amorphous InGaZnO4 quenched at 270 K/ps, Zn atom (bonded to 4 O; 2.42 Å from the defect) (the higher in coupling of 2 such) at an O vacancy holding two H (charge +2; as one H on metal and a hydroxyl; the missing O was bonded to 2 Ga and 1 Zn; nearest metals Ga at 1.8 Å, Zn at 1.9 Å, Ga at 2.4 Å, In at 2.8 Å and Zn at 3.6 Å) by HSE06 on r2SCAN geometries (remark: such values missed their lab check; a learned potential made the glass; includes a lasting rearrangement of the glass) → quadrupole coupling C_Q of ⁶⁷Zn 29.0 MHz